DFT (PBEsol) predicts that calcite-type InBO3 has an enthalpy of formation of -2.13 eV per atom.